Simulation summary

- monoclinic CaV2O6 (#12): HSE high-frequency relative permittivity 3.50, real part of the refractive index 1.87, Δn 0.176, R (below Eg) 0.092, electronic polarizability 13.8 Å³ per formula unit
- rhombohedral MgCoF6 (#148): HSE high-frequency relative permittivity 2.62, real part of the refractive index 1.62, Δn 0.012, R (below Eg) 0.056, electronic polarizability 7.49 Å³ per formula unit
- Ba5Ga4Te4S7 (Imm2): HSE high-frequency relative permittivity 5.73, real part of the refractive index 2.39, Δn 0.250, R (below Eg) 0.169, electronic polarizability 86.0 Å³ per formula unit
- monoclinic LaTiTaO6 (#5): HSE high-frequency relative permittivity 4.26, real part of the refractive index 2.06, Δn 0.209, R (below Eg) 0.121, electronic polarizability 14.8 Å³ per formula unit
- tetragonal Cd2TeSe (#122): r2SCAN and r2SCAN+rVV10 high-frequency relative permittivity 7.08, ε_ion 3.25, real part of the refractive index 2.66, Δn 0.009, R (below Eg) 0.206, electronic polarizability 20.0 Å³ per formula unit
- monoclinic BiMnO(PO4) (#14): HSE high-frequency relative permittivity 3.56, real part of the refractive index 1.89, Δn 0.066, R (below Eg) 0.094, electronic polarizability 11.8 Å³ per formula unit
- rhombohedral Sr4CoRe2O12 (#166): r2SCAN+U and HSE06 (remark: has imaginary modes) high-frequency relative permittivity 4.67, real part of the refractive index 2.16, Δn 0.027, R (below Eg) 0.135, electronic polarizability 31.2 Å³ per formula unit, highest longitudinal-optic (LO) polar mode frequency 863 1/cm
- KDyS2 (R-3m): HSE high-frequency relative permittivity 4.37, real part of the refractive index 2.09, Δn 0.234, R (below Eg) 0.125, electronic polarizability 12.8 Å³ per formula unit